Crystal, Symmetry, System, Functional, Remark, net spin magnetisation per cell [Bohr magnetons], Maximum local spin moment [Bohr magnetons]
Ge₂SiN₄, I4̄2d, "substitutional indium on the germanium site, 12.5% In", PBE, -, 1, 0.131
SrS₂, I4/mcm, "substitutional bromine on the sulfur site, 1 in 16", r²SCAN, doubtful, 0.333, 0.156